Calculated properties

Compound; Space group; Theory; Result
AgHg2TlTe4; #121; PET-OMat-S+D3(BJ) (machine-learned potential); volume per atom 35.0 Å³ per atom
Y2CuGa3; #8; GGA-PBEsol; resistivity ρ at 300 K 59.3 μΩ·cm
RhAl3; #221; PET-OMat-S (machine-learned potential); formation energy from the elements -0.50 eV per atom
Hf2SnS3Te3; #156; rVV10; DOS near E_F (about ±0.2 eV) 0.335 states/eV per atom